compound & system & method & remark & triplet energy relative to the singlet state [kJ mol⁻¹] \\
\hline
gaseous RhO(Me-amd)(CO)2 & Me-amd: N,N'-dimethylacetamidinate & PW6B95-D3(BJ)//ωB97X-D3(BJ) & a species has a lower, rearranged form & 8.4 \\
gaseous RuO(OOH)F3 & - & PW6B95-D3(BJ)//ωB97X-D3(BJ) & - & 30.2 \\
gaseous Ir(NH2NH)Cl2 & - & ωB97M-V//ωB97X-D3(BJ) & strong spin-orbit coupling is left out & 28.4 \\
gaseous Rh(CH3O)2Cl & - & PBE0-D3(BJ)//ωB97X-D3(BJ) & - & 11.1 \\